Calculated properties

When HfRuFeSi (space group Imm2) is calculated with MACE-MPA-0 (machine-learned potential), the highest Γ-point phonon frequency of the simulation cell is 283.4 cm⁻¹.
When cotunnite-type ZrO₂ is calculated with r2SCAN, the highest Γ-point phonon frequency of the simulation cell is 691.4 cm⁻¹.